Calculated properties

Calculations on CsZnGaAs2 (C2/m) with r2SCAN+rVV10 yield an electron occupation of the 5p subshell per cesium atom of 5.9, a barycentre of the filled part of the Cs 5p band referenced to the valence band edge Ev of -9.43 eV, an electron occupation of the 3d subshell per zinc atom of 10, a barycentre of the filled part of the Zn 3d band referenced to the valence band edge Ev of -7.31 eV, an electron occupation of the 4s subshell per gallium atom of 1.1 and a barycentre of the filled part of the Ga 4s band referenced to the valence band edge Ev of -7.13 eV.

With DFT (r2SCAN), we obtain for Sc3Ru2Zn (P4/mmm) an electron occupation of the 3d subshell per scandium atom of 1.9, a mean energy of the filled scandium 3d states measured from the Fermi level of -1.82 eV, an electron occupation of the 4d subshell per ruthenium atom of 7.6, a mean energy of the filled ruthenium 4d states measured from the Fermi level of -1.89 eV, an electron occupation of the 3d subshell per zinc atom of 9.9 and a mean energy of the filled zinc 3d states measured from the Fermi level of -7.23 eV.